DFT results

Ba2HfTaO6 in Fm-3m, (110) surface plane by r²SCAN+rVV10 -> surface energy 1.70 J/m2
TiTaO4 in Cmm2 by DFT (r2SCAN) -> density 7.18 g/cm³, energy above competing phases -8 meV/atom, cohesive energy 7.15 eV/atom, states at Fermi level 0.21 per eV per atom
simple cubic BaBiO3, (210) surface plane by r²SCAN+rVV10 -> surface energy 0.74 J/m2
Mo3Sb5Te2 in I4/mmm by hybrid DFT (HSE06) -> calculated band gap 1.15 eV